First-principles data

We ran r²SCAN on β-Ga2O3 (C2/m) with Lu on 8.33% of the Ga sites (3.2×10²¹ cm⁻³) (periodic array of neutral dopants, site beside 6 O, at the undoped r2SCAN lattice, no spin-orbit coupling) (remark: not checked against measurements) and found that its number of free carriers per dopant in the host's bands is 0.00.